{"compound": "VIr3", "space_group": "P63/mmc", "system": "(10-10) surface, 9.4 Å film", "method": "HSE12s", "theoretical band gap [eV]": 0.0}
{"compound": "KLiS", "space_group": "P6_3/mmc, no. 194", "system": "substitutional Br impurity at the S site, 1/8 substitution", "method": "WC", "remark": "doubtful", "net spin moment of the cell [μB]": 0.110, "largest spin moment on one atom [μB]": 0.001}
{"compound": "Fe5GaV4", "space_group": "P4/mmm, no. 123", "method": "DFT-LDA", "remark": "doubtful: it includes the strain energy of another functional's geometry", "formation energy [eV per atom]": -0.3}
{"compound": "Au2Ba5Ga", "space_group": "I4/mcm, no. 140", "system": "neutral Au on the Ga site, 32-atom simulation cell", "method": "r2SCAN meta-GGA", "mean outward shift of the defect site's first shell of neighbours [Å]": 0.022, "largest shift of a host atom [Å]": 0.403}
{"compound": "Fe3Ga2(10-11)", "space_group": "R-3m, no. 166", "system": "slab thickness = 8.3 Å", "method": "DFT (PBEsol)", "density of states within about 0.2 eV of the Fermi level [states/eV per atom]": 0.874, "spin polarisation near the Fermi level [%]": -36.67, "largest spin moment on one atom [μB]": 2.264}
{"compound": "D03 Fe3Ge", "system": "substitutional Pt impurity at the Fe site (next to 8 Fe), with 8.33% platinum", "method": "TM", "density of states within about 0.4 eV of the Fermi level [states/eV per atom]": 0.920, "spin polarisation near the Fermi level [%]": -28.51, "net spin moment of the cell [μB]": 21.73, "largest spin moment on one atom [μB]": 2.472}
{"compound": "ZrTaNb4N6", "space_group": "P3m1", "system": "neutral Nb vacancy (site 3 of 4), 48-atom cell", "method": "r2SCAN meta-GGA", "density of states within about 0.4 eV of the Fermi level [states/eV per atom]": 0.281}
{"compound": "AsSc2", "space_group": "P-62m, no. 189", "method": "HSE06 hybrid DFT", "density of states within about 0.2 eV of the Fermi level [states/eV per atom]": 0.655}